When Al2(CN2)3 [R-3c] (at 300 K) is calculated with DFT (r2SCAN), the frequency at which the normalised accumulated lattice thermal conductivity reaches 50% is 120 cm⁻¹ and the frequency at which the normalised accumulated lattice thermal conductivity reaches 90% is 304 cm⁻¹. We ran DFT (r2SCAN) on MgInAlF6 [P312] (evaluated at temperature T = 300 K) and found that its frequency at which the normalised accumulated lattice thermal conductivity reaches 50% is 142 cm⁻¹ and its frequency at which the normalised accumulated lattice thermal conductivity reaches 90% is 337 cm⁻¹. We ran DFT (r2SCAN) on CsV3O8 [P21/m] (evaluated at temperature T = 600 K) and found that its frequency at which the normalised accumulated lattice thermal conductivity reaches 50% is 51 cm⁻¹ and its frequency at which the normalised accumulated lattice thermal conductivity reaches 90% is 558 cm⁻¹. When Mn2CoSn [Imm2] (at 600 K) is calculated with DFT (r2SCAN), the frequency at which the normalised accumulated lattice thermal conductivity reaches 50% is 74 cm⁻¹ and the frequency at which the normalised accumulated lattice thermal conductivity reaches 90% is 159 cm⁻¹.